Computed values

With r2SCAN+rVV10//rev-vdW-DF2, we obtain for Si₂ adsorbed on Si-terminated PtSi(011) (axes b < a < c) (remark: the same calculation in rev-vdW-DF2 missed its lab check) a formation energy with SiH₄(g) and H₂(g) as reference states of -0.03 eV. Calculations on a vanadium atom occupying a Mg lattice site in magnesium oxide with r2SCAN with HSE06 band edges (remark: such peaks were too low in GaN; this method missed its lab check on levels) yield an emission peak energy for radiative hole capture in charge state 0 of 2.48 eV. With rev-vdW-DF2, we obtain for solid Zn2(C8H18NO)2(Et)2 (C8H18NO has SMILES CC(CC(C)(C)[O-])N(C)C) (molecular crystal, space group P-1, 1 formula unit per primitive cell) (remark: this method missed its lab check on differences between like compounds; melting and decomposition are ignored; this method overstates metal-organics' vapor pressures, on average over tenfold; this functional's sublimation energies depend on the pseudopotentials) a log₁₀(P_sat/Pa) at 25 °C of -6.2, a log₁₀(P_sat/Pa) at 125 °C of -0.1, a log₁₀(P_sat/Pa) at 175 °C of 1.9, a log₁₀(P_sat/Pa) at 225 °C of 3.5 and a T_subl at p_sat = 1 Torr of 454 K. With CCSD(T)//ωB97X-D3(BJ), we obtain for the gas-phase ion-pair formation e⁻ + InMe3(C2H4) → InMe3⁻ + C2H4⁺ + e⁻ (remark: not checked against measurements) a reaction threshold energy from thermochemistry at 0 K of 10.47 eV. With HSE06 (partly with r2SCAN force constants) + T-matrix, we obtain for an Al atom occupying a Ga lattice site in gallium nitride (neutral) (remark: not checked against measurements) a resonance frequency for phonon scattering of 7.7 THz. Calculations on La on Mo's site in 3R-MoS2 (R3m) with DD-RSH-CAM yield a shortest La–S separation, defect charge -3 of 2.70 angstrom and a displacement of La from the lattice site in charge state -3 of 0.05 angstrom. With DD-PBE0 on HSE06 geometries, we obtain for a vacancy of N next to a vacancy of Si in beta-Si3N4 (P63/m) (charge 0, spin 1/2, on the N site with 3 Si at a mean 1.73 Å, about Cs symmetry, nucleus: Si with 4 N at 1.62 to 1.78 Å, 3.39 Å from the atom with the most spin, mean of 2 alike) (remark: the isotropic part lacks core polarization) an isotropic hyperfine interaction with the ²⁹Si nucleus of 3.42 MHz and a ²⁹Si anisotropic HFCC A_aniso (A∥ = A_iso + 2A_aniso) of -0.35 MHz. With LDA, we obtain for Al-doped rutile TiO₂ with 2 Al replacing Ti and 1 O vacancy per 16 formula units (lowest arrangement found, (100) film at +1% biaxial strain, space group P1, the ideal rutile cell's axes) (remark: not checked against measurements; the rutile cell can't hold a distortion that may lower it; the cell is polar, so this may be a frozen ferroelectric's response; undoped rutile TiO2 comes out much too soft; includes local shifts around the defects) an ionic polarization calculated from formal charges of 8.6 μC cm⁻². Calculations on the loss of one Cl atom from adsorbed MoO₂Cl₂ to the Mo(321) surface, leaving MoO₂Cl* and Cl* with harmonic transition-state theory on RPBE//rev-vdW-DF2 (remark: it probably has a faster way to split; no saddle, as the path falls straight to the products) yield a decadic logarithm of the forward rate coefficient in s⁻¹ at 200 °C of 10.4, a decadic logarithm of the forward rate coefficient in s⁻¹ at 300 °C of 10.9, a decadic logarithm of the forward rate coefficient in s⁻¹ at 400 °C of 11.2, a log10 of the reverse reaction rate per site in s⁻¹ at unit coverages and 300 °C of 4.1 and a log₁₀ of the surface reaction probability per collision from the gas phase at 300 °C of 0.0. With HSE06-D3(BJ)//r2SCAN+rVV10, we obtain for the reaction C2H4(g) → C2H4* (addition to dangling bonds; one C atom bonds to the bare site) at a bare C atom on otherwise H-covered diamond(001)-2×1 (a neighbouring C bears H, 1.01 nm² cell) (remark: r2SCAN+rVV10 missed its lab check on barriers) a ΔE‡ (from the adsorbed state) of 0.14 eV, an energy of the transition state above the separated reactants of -0.05 eV, an activation energy of the reverse reaction of 1.14 eV and an overall energy barrier (largest rise from any state to a later one) of 0.14 eV. Calculations on an O atom (in CH3O3S; bonded to S, and to Hf of the surface; one of 2 alike) of reacted MeSO3H (split into CH3O3S (on Hf) and H (on O)) on hydroxylated monoclinic HfO2(-111), with 2.3 terminal OH and 2.3 bridging OH per nm² (coverage 0.76 per nm²) with HSE06 ΔSCF on r2SCAN+rVV10 geometries (remark: not checked against measurements; other products may be lower) yield an O 1s XPS chemical shift from O bound to S in gas-phase methanesulfonic acid (MSA) of -1.49 eV. With RPBE//rev-vdW-DF2, we obtain for the reaction RhCl(PF3)2* + B* → Rh(PF3)2* + BCl* on Rh(111) (remark: this method puts whole depositions too far uphill) a ΔE_rxn (species adsorbed separately) of -0.88 eV. With r2SCAN on r2SCAN+rVV10 geometries, we obtain for a freestanding (001)-oriented monoclinic ZrO₂ (P21/c) thin film with a thickness of 6 cation layers (with 1 HCl taken up on each face per 27 Å² cell) (remark: not checked against measurements) a surface formation energy (mean of both faces, relative to the crystal and free HCl at 0 K) of 0.4 J/m2, an E_rel w.r.t. monoclinic P21/c bulk and HCl(g) at 0 K of 121.5 meV per cation and a ΔE per adsorbed HCl with respect to the clean film (negative when adsorption is favored) of -1.918 eV. With harmonic transition-state theory on optB88-vdW//rev-vdW-DF2, we obtain for the reaction Cu(Me-amd)* + O* → Cu* + CH3NC(CH3)(O)NCH3* on Cu(111) (Me-amd: N,N'-dimethylacetamidinate) (remark: the same calculation in rev-vdW-DF2 missed its lab check on barriers; no saddle was found on the path) a log10(kf/s⁻¹) at 200 °C, per site at unit coverages of -3.1, a log10(kf/s⁻¹) at 300 °C, per site at unit coverages of -0.4, a log10(kf/s⁻¹) at 400 °C, per site at unit coverages of 1.6 and a log10 of the reverse reaction rate per site in s⁻¹ at unit coverages and 300 °C of 11.6. With PBEsol, we obtain for P/InP(110) (single adatom, bare surface) (remark: not checked against measurements) an adsorption energy referenced to the isolated gas-phase atom (negative if bound) of -2.642 eV. Calculations on wurtzite-type GaN with lanthanum substituted on 33.3% of the cation sites ((0001) film at +1% biaxial strain, one quasi-random Ga32La16N48 cell, lowest unconstrained path found for polarization reversal in 48 formula units) with r2SCAN+rVV10 yield a volume per cation site at the transition state of 28.51 Å^3, a c/a ratio at the transition state of 1.582 and a calculated E_gap (at the transition state) of 1.5 eV. With PBEsol, we obtain for a rutile-based superlattice of TiO₂ and ZrO₂ layered parallel to the (110) plane (1 and 1 cation planes in turn, stress-free, space group Pc) (remark: not checked against measurements) a lowest Γ-point optical phonon frequency (24-atom cell, no LO-TO splitting) of 51 cm^-1 and a highest zone-centre optical phonon frequency in the 24-atom cell without LO-TO splitting of 800 cm^-1. With PBEsol, we obtain for Si-doped Pbcn HfO₂ (6.25 cat.% Si) (clamped to the polar phase's (001) plane at 0% biaxial strain, in its own lowest orientation, one quasi-random Hf30Si2O64 cell) (remark: not checked against measurements) a shortest lattice parameter of the pseudocubic cell of 4.988 angstrom, an intermediate pseudo-cubic cell parameter of 5.265 angstrom and a longest pseudocubic axis of 5.520 angstrom. With LC-ωPBE-D3(BJ)/SMD//B3LYP-D4, we obtain for aqueous-phase Ge–H bond breaking by the HF₂⁻ ion in GeH(GeH₃)₂-H (a molecular model of germanium) (3 further explicit waters, etchant at 1 mol/L, direct path with no adduct) (remark: this method missed its lab check; ωB97M-V's barriers for Ge and SiGe are far above those from measured etch rates) a Gibbs energy of activation at 25 °C taken as the largest increase from the reactants or any preceding minimum of 140.8 kJ mol⁻¹ and a log10 k (Eyring, per bond, k in s⁻¹, 25 °C, 1 M etchant) of -11.9. Calculations on gaseous SbCl2 (name: antimony dichloride) with binary-encounter-Bethe (BEB) theory on Hartree-Fock orbitals with an ωB97M-V threshold (remark: not checked against measurements) yield a maximum total electron-impact ionization cross section of 10.6 Å² and an E(σ_max) for electron-impact ionization of 63 eV. Calculations on a Sn atom occupying a C lattice site in 4H-silicon carbide (4H polytype, hexagonal (h) C site, neutral, 1e20 defects/cm³, averaged over directions) with PBEsol (partly with r2SCAN force constants) + T-matrix and Boltzmann transport (remark: the same calculation in r2SCAN missed its lab check; from a small supercell, whose images affect the defect strongly) yield a lattice thermal conductivity κL at 200 K of 197 W/mK, a lattice thermal conductivity κL at 400 K of 107 W/mK and a lattice thermal conductivity κL at 600 K of 77.5 W/mK. Calculations on the ligand transfer O* + Hhfac → O-H* + hfac*, which hands hfac to a top Sn atom (originally bonded to 5 O) on uncovered (110) surface of SnO₂ in the rutile structure (1.29 nm² cell) with r2SCAN+rVV10 (remark: sensitive to the slab's thickness) yield a ZPE correction to the activation energy from the adsorbed state of -0.05 eV, a ZPE(TS) − ZPE(separated reactants) of -0.04 eV, a zero-point correction to the adsorption energy before reaction of 0.01 eV and a zero-point energy correction to the reaction energy, from separated reactants to product of 0.00 eV. Calculations on the second activated complex formed as water breaks the Si–N bond of Si(NHSiH₃)₃-NH₂ (a cluster mimicking silicon nitride) with the help of H₃PO₄ in an aqueous medium (3 further explicit waters, etchant at 1 mol/L, associative path; at this point: 2 H transfers) with ωB97M-V/SMD//B3LYP-D4 yield a WBI of the Si–N bond to the leaving group of 0.41, an intrinsic atomic orbital partial charge on the central silicon atom of 1.70 e and an intrinsic atomic orbital (IAO) charge of the departing nitrogen of -0.76 e. With rev-vdW-DF2, we obtain for the reaction RuO(OH)* → RuO₂* + H* on Ru/Si-terminated CsCl-type RuSi(110) (remark: this method missed its lab check) an Ea from the adsorbed reactant of 1.05 eV.